MgZnO2 (Cm), at 12 GPa by MACE-MPA-0 (machine-learned potential) -> volume 11.3 Å³/atom